Calculated properties

r²SCAN gives monoclinic BaFe₂AsN₂ (P2₁/m, No. 11) a resistivity times mean free path along worst axis of 232 ×10⁻¹⁶ Ω m².
r²SCAN gives tetragonal CaRhN (P4/mmm, No. 123) a resistivity times mean free path along worst axis of 47.8 ×10⁻¹⁶ Ω m².
r²SCAN predicts that hexagonal TbPdIn (P6̄2m, No. 189) has a resistivity times mean free path along worst axis of 24.1 ×10⁻¹⁶ Ω m².
r²SCAN gives hexagonal La₃IrAl₃Si₂ (P6̄2m, No. 189) a resistivity times mean free path along worst axis of 46.4 ×10⁻¹⁶ Ω m².
r²SCAN predicts that tetragonal NbV₂Ga (P4/mmm, No. 123) has a resistivity times mean free path along worst axis of 35.6 ×10⁻¹⁶ Ω m².
r²SCAN gives rhombohedral VMnFe₄Si₂ (R3̄m, No. 166) a resistivity times mean free path along worst axis of 62.9 ×10⁻¹⁶ Ω m² and a spin polarisation of current of 100 %.
r²SCAN predicts that La2AgAuSn2 (P3m1) has a resistivity times mean free path along worst axis of 593 ×10⁻¹⁶ Ω m².
r²SCAN gives orthorhombic Ti₄CBi₂ (Pbam, No. 55) a resistivity times mean free path along worst axis of 34.2 ×10⁻¹⁶ Ω m² and a spin polarisation of current of -10 %.
r²SCAN predicts that tetragonal Ba₉Mg₄N (I4/m, No. 87) has a resistivity times mean free path along worst axis of 111 ×10⁻¹⁶ Ω m².
r²SCAN gives orthorhombic ScNi₅Zn₇ (Imm2, No. 44) a resistivity times mean free path along worst axis of 22.2 ×10⁻¹⁶ Ω m².
r²SCAN predicts that orthorhombic HfCo₆Zn₅ (Cmmm, No. 65) has a resistivity times mean free path along worst axis of 26.1 ×10⁻¹⁶ Ω m².
r²SCAN gives Cu15Zn4Si (P4/mmm) a resistivity times mean free path along worst axis of 9.58 ×10⁻¹⁶ Ω m².